When Bi3AsTe6 in Cm, No. 8 is calculated with r2SCAN+D4, the sliding energy barrier is 2.06 meV/Å^2 and the interlayer slip barrier (harder-to-shear interface if there are two) is 2.06 meV/Å^2.

We ran r2SCAN+rVV10 on Bi2Te3-type In2Te3 and found that its sliding energy barrier is 4.61 meV/Å^2 and its interlayer slip barrier (harder-to-shear interface if there are two) is 4.61 meV/Å^2.

When TiSe5 (titanium selenide) in Cmcm, No. 63 is calculated with r2SCAN+D4, the sliding energy barrier is 2.82 meV/Å^2 and the interlayer slip barrier (harder-to-shear interface if there are two) is 2.82 meV/Å^2.

When tellurobismuthite (Bi2Te3) is calculated with r2SCAN+rVV10, the sliding energy barrier is 2.91 meV/Å^2 and the interlayer slip barrier (harder-to-shear interface if there are two) is 2.91 meV/Å^2.

We ran r2SCAN+rVV10 on YGaI (yttrium gallium iodide) in P-3m1, No. 164 and found that its sliding energy barrier is 1.17 meV/Å^2 and its interlayer slip barrier (harder-to-shear interface if there are two) is 1.17 meV/Å^2.

We ran r2SCAN+rVV10 on InGeSe in R-3m, No. 166 and found that its sliding energy barrier is 1.58 meV/Å^2 and its interlayer slip barrier (harder-to-shear interface if there are two) is 1.58 meV/Å^2.

When 2H-WS2 is calculated with r2SCAN+D4, the sliding energy barrier is 2.33 meV/Å^2 and the interlayer slip barrier (harder-to-shear interface if there are two) is 2.33 meV/Å^2.

When hexagonal GaS is calculated with optB86b-vdW, the sliding energy barrier is 1.28 meV/Å^2 and the interlayer slip barrier (harder-to-shear interface if there are two) is 1.28 meV/Å^2.